First-principles data

Y2MgAl3 (space group P63/mmc) by r2SCAN → average Bader volume of Y 18.2 Å^3, average Bader volume of Mg 7.0 Å^3, average Bader volume of Al 28.2 Å^3
Co1 Ni2 Zr1 (space group P4/mmm, #123) by r2SCAN → C11 266 GPa, C12 138 GPa, C13 131 GPa, C33 292 GPa, C44 114 GPa, C66 116 GPa
CaCu2Si2 (space group I4/mmm) by r2SCAN → V_zz(Ca) 0.46 ×10²¹ V/m², asymmetry parameter of the electric field gradient at Ca 0.00, Ca quadrupolar coupling constant C_Q (absolute value) 0.453 MHz, highest ν_NQR(Ca) 0.097 MHz, V_zz(Cu) -0.32 ×10²¹ V/m², asymmetry parameter of the electric field gradient at Cu 0.00
Ti5Co6Cu (space group Immm) by r2SCAN → net magnetization 0.26 μ_B/atom
Ag2 Au4 La3 (space group C2/m, #12) by r2SCAN → C46 3.5 GPa
Hf1 Mg4 N8 Nb3 (space group R3̄m, #166) by r2SCAN → average Bader volume of Mg 4.7 Å^3, average Bader volume of Hf 10.1 Å^3, average Bader volume of Nb 10.4 Å^3, average Bader volume of N 13.7 Å^3
CaBiInBr6 (space group P-31c) by r2SCAN+rVV10 → m_e* 1.10 m_e
Br3 I1 Pa1 (space group C2/m, #12) by r2SCAN+rVV10 → net magnetization 0.00 μ_B/atom
BaZnSiO₄ (barium zinc orthosilicate) (space group Cm, #8) by r2SCAN → V_zz(Ba) 9.14 ×10²¹ V/m², asymmetry parameter of the electric field gradient at Ba 0.45, Ba quadrupolar coupling constant C_Q (absolute value) 52.2 MHz, highest ν_NQR(Ba) 27.0 MHz, V_zz(Zn) 1.56 ×10²¹ V/m², asymmetry parameter of the electric field gradient at Zn 0.95
Sb1 Sc3 Te2 (space group Immm, #71) by r2SCAN+rVV10 → V_zz(Sb) 3.19 ×10²¹ V/m², asymmetry parameter of the electric field gradient at Sb 0.27, Sb quadrupolar coupling constant C_Q (absolute value) 41.9 MHz, highest ν_NQR(Sb) 12.4 MHz, V_zz(Te) -2.11 ×10²¹ V/m², asymmetry parameter of the electric field gradient at Te 0.20
Pd2PtSe4 (space group Imma) by r2SCAN → nearest-neighbour bond length d(Pd–Se) 2.47 Å, nearest-neighbour bond length d(Pt–Se) 2.52 Å
Br1 Cl3 Co1 Cu1 (space group P1, #1) by r2SCAN+U+rVV10 → volume per atom 25.1 A^3/atom
Hf5 In5 Ti2 (space group C2/m, #12) by r2SCAN → average Bader volume of Hf 19.6 Å^3, average Bader volume of Ti 14.3 Å^3, average Bader volume of In 24.9 Å^3
Au1 In1 Mg1 Pt1 (space group P4mm, #99) by r2SCAN → Fermi-level DOS including spin-orbit effects 0.29 per eV per atom
SrCu2S2 (space group I41/amd) by r2SCAN shifted to the HSE06 gap → refractive index at 589 nm (E ⊥ c) 2.44, real part of the refractive index for E ∥ c at 589 nm 2.43
Ba1 F7 Fe1 Mn1 (space group Cc, #9) by HSE06 → computed E_g 3.07 eV